First-principles data

cubic YIr2(110) on orthorhombic GeS(001) by r²SCAN+rVV10 (remark: this method failed a lab check: work of separation) → ideal work of separation 2.50 J/m2
Mg(0001)–MoSi2(001) (molybdenum disilicide structure) interface by r²SCAN+rVV10 → ideal work of separation 1.98 J/m2, interfacial work of adhesion (bounded above by 2γ of the metal) 1.33 J/m2, contact angle θ 0 °, interfacial separation 2.08 Å
tetragonal AlInP2(112) [zincblende (110)] on C-type Lu2O3(110) by r²SCAN+rVV10 → ideal work of separation 0.93 J/m2, shortest distance across the interface 1.78 Å, dipole potential step across the interface 1.67 eV
Al(111) on S-ended Ti2SC(0001) (211 MAX structure) by r²SCAN+rVV10 → ideal work of separation 1.62 J/m2, interfacial work of adhesion (bounded above by 2γ of the metal) 1.62 J/m2, contact angle θ 55 °, interfacial separation 2.16 Å
tetragonal TlSe(211) on orthorhombic Sc2Te3(001) by r²SCAN+rVV10 → ideal work of separation 0.51 J/m2, shortest distance across the interface 2.63 Å, dipole potential step across the interface 0.06 eV
R-3c AlF3(01-12) on Pnma Ca2Sn(100) by r²SCAN+rVV10 → ideal work of separation 0.68 J/m2, shortest distance across the interface 2.18 Å, dipole potential step across the interface 0.98 eV
cubic PtAl(110) on tetragonal AlGaAs2(100) [zincblende (110)] by r²SCAN+rVV10 (remark: this method failed a lab check: work of separation) → ideal work of separation 2.14 J/m2
Ba(110)–Al-terminated V2AlC(0001) (211 MAX structure) interface by r²SCAN+rVV10 → ideal work of separation 1.48 J/m2, interfacial work of adhesion (bounded above by 2γ of the metal) 0.80 J/m2, contact angle θ 0 °, interfacial separation 2.87 Å
cubic CoGa(110) on tetragonal LaCuOSe(100) by r²SCAN+rVV10 (remark: this method failed a lab check: work of separation) → ideal work of separation 1.35 J/m2
Cmcm InI(010) on P21/c ZnAs2(100) by r²SCAN+rVV10 → ideal work of separation 0.36 J/m2, shortest distance across the interface 2.77 Å, dipole potential step across the interface -0.27 eV
cubic CaF2(111) on rhombohedral YOF(0001) by r²SCAN+rVV10 → ideal work of separation 1.23 J/m2, shortest distance across the interface 2.31 Å, dipole potential step across the interface -0.53 eV
B3 BeTe(110) on monoclinic Bi2In4S9(001) by r²SCAN+rVV10 → ideal work of separation 0.87 J/m2, shortest distance across the interface 2.04 Å, dipole potential step across the interface 0.20 eV
Ag(001)–ZnO(10−10) (wurtzite structure) interface by r²SCAN+rVV10 (remark: this method failed a lab check: a work of adhesion's change between two substrates) → ideal work of separation 1.23 J/m2, interfacial work of adhesion (bounded above by 2γ of the metal) 1.23 J/m2, contact angle θ 93 °
SiO2(001) [P4_12_12] on rhombohedral NaHoS2(10-14) by r²SCAN+rVV10 → ideal work of separation 0.89 J/m2, shortest distance across the interface 2.13 Å, dipole potential step across the interface 2.05 eV
defect chalcopyrite ZnAl2Te4(100) on tetragonal CuInSe2(110) by r²SCAN+rVV10 → ideal work of separation 0.16 J/m2, shortest distance across the interface 3.07 Å, dipole potential step across the interface -0.50 eV
P42/mnm CoGa3(001) on C2/m CuAl(001) by r²SCAN+rVV10 → ideal work of separation 2.67 J/m2, shortest distance across the interface 2.29 Å, contact potential 0.27 eV
cubic Ca(100) on chalcopyrite-type CuPN2(101) by r²SCAN+rVV10 (remark: this method failed a lab check: work of separation) → ideal work of separation 3.47 J/m2
Pd(111)–B2O3(01−11) (trigonal boria structure) interface by r²SCAN+rVV10 (remark: this method failed a lab check: a work of adhesion's change between two substrates) → ideal work of separation 0.46 J/m2, interfacial work of adhesion (bounded above by 2γ of the metal) 0.46 J/m2, contact angle θ 139 °
orthorhombic GeSe(001) on cubic CsBr(110) by r²SCAN+rVV10 → ideal work of separation 0.22 J/m2, shortest distance across the interface 3.22 Å, dipole potential step across the interface 0.57 eV
Ni(111)–Sr-terminated SrSnO3(010) (orthorhombic perovskite structure) interface by r²SCAN+rVV10 (remark: this method failed a lab check: a work of adhesion's change between two substrates) → ideal work of separation 1.24 J/m2, interfacial work of adhesion (bounded above by 2γ of the metal) 1.24 J/m2, contact angle θ 120 °
monoclinic TiO(20-1) on TaN(10-10) [P-6m2] by r²SCAN+rVV10 → ideal work of separation 3.38 J/m2, shortest distance across the interface 2.19 Å, contact potential -2.56 eV
P63/mmc Ti2AlN(0001) on R-3c NaNO3(0001) by r²SCAN+rVV10 (remark: this method failed a lab check: work of separation) → ideal work of separation 6.95 J/m2
P213 RuSi(110) on F-43m ZnSe(110) by r²SCAN+rVV10 → ideal work of separation 1.27 J/m2, shortest distance across the interface 2.27 Å, dipole potential step across the interface 0.13 eV
pyrite-type PdSb2(100) on trigonal La2O3(0001) by r²SCAN+rVV10 (remark: this method failed a lab check: work of separation) → ideal work of separation 0.51 J/m2
cubic HfRu(110) on hexagonal VP(10-10) by r²SCAN+rVV10 → ideal work of separation 3.57 J/m2, shortest distance across the interface 2.36 Å, contact potential -0.41 eV
R-3m CuAlO2(01-12) on I4/mmm Ba2ZrO4(001) by r²SCAN+rVV10 → ideal work of separation 0.98 J/m2, shortest distance across the interface 1.91 Å, dipole potential step across the interface 2.50 eV
rhombohedral Bi(01-12) on C-type Lu2O3(100) by r²SCAN+rVV10 (remark: this method failed a lab check: work of separation) → ideal work of separation 0.96 J/m2
tetragonal InGaP2(112) [zincblende (110)] on tetragonal ZnSiAs2(110), coincidence cell 3 by r²SCAN+rVV10 → work of separation W_sep 1.82 J/m2, minimum film–substrate interatomic distance 2.27 Å, potential energy step across the interfacial dipole layer -0.12 eV
TiN(001) on KTaO3(110) (cubic perovskite structure) by r²SCAN+rVV10 (remark: this method failed a lab check: a work of adhesion's change between two substrates) → ideal work of separation 0.93 J/m2, interfacial work of adhesion (bounded above by 2γ of the metal) 0.93 J/m2, contact angle θ 119 °
monoclinic Ta2Te3(20-1) on trigonal Pr2O2Se(0001) by r²SCAN+rVV10 (remark: this method failed a lab check: work of separation) → ideal work of separation 0.35 J/m2
F-43m CdS(110) on P4/nmm LaSF(001) by r²SCAN+rVV10 → ideal work of separation 0.75 J/m2, shortest distance across the interface 2.61 Å, dipole potential step across the interface 0.30 eV
cubic Nb3Pt(110) on cubic CdTe(110) by r²SCAN+rVV10 (remark: this method failed a lab check: work of separation) → ideal work of separation 2.09 J/m2